{"compound": "Ga2TeSe", "space_group": "R3m", "system": "sheet, 2 layers", "method": "PET-OMat-S+D3(BJ) (machine-learned potential)", "cleavage energy Ecl [J m-2]": 0.31}
{"compound": "1T-TiSe2", "space_group": "P-3m1", "system": "sheet, 3 layers", "method": "DFT-PBE", "average DOS within approximately ±0.2 eV of the Fermi level [states/eV per atom]": 0.290}
{"compound": "bismuth oxyselenide (Bi2O2Se)", "space_group": "I4/mmm", "system": "neutral Bi-site vacancy (V_Bi), 25-atom cell, from the pure elements", "method": "rev-vdW-DF2", "energy of formation [eV]": 4.53}
{"compound": "ordered SnSi1.5Ge0.5C2", "space_group": "P3m1", "method": "PET-OMAD-S (machine-learned potential)", "mean atomic volume [Å3/atom]": 14.4}